Computed values

Compound  Space group  Method  Result
Fe(OH)2F  Cm  r2SCAN meta-GGA  E_f -1.54 eV atom⁻¹
NaCd4As3  R-3m  DFT (PBE)  net spin moment 0.00 μ_B/atom
K2 Mg1 P2  P-421m  HSE06 hybrid DFT  calculated band gap 2.01 eV
Ce2 Ge6 Ni1  C2/m  r2SCAN meta-GGA  atomic volume 20.1 Å3/atom
Fe1 Li1 Si1  P21/m  r²SCAN+rVV10  net spin moment 0.00 μ_B/atom
SD-Li2PO2N  -  HSE06 hybrid DFT  calculated smallest valence-to-conduction band separation at the same k-point 7.60 eV; ρ 2.64 g/cm3; decomposition energy (negative if stable) -7 meV atom⁻¹
Cu1 H6 Mg1 Na2  Fm-3m  r2SCAN meta-GGA  E_f -0.10 eV atom⁻¹
Hg2I3Br  R3m  HSE06 hybrid DFT  calculated smallest valence-to-conduction band separation at the same k-point 2.73 eV
Bi1 Fe1 O3  C2/c  r2SCAN meta-GGA  E_f -1.46 eV atom⁻¹
Li2 Mn2 O1 S2  Cmce  a study of an altermagnet's splitting in HSE06 (with r²SCAN's k-mesh correction)  average altermagnetic spin splitting (HSE06) 0.228 eV
Pb1 S2  I4/mcm  r²SCAN+rVV10  net spin moment 0.00 μ_B/atom
Bi1 Li3  Pm-3n  HSE06 hybrid DFT  calculated smallest valence-to-conduction band separation at the same k-point 0.76 eV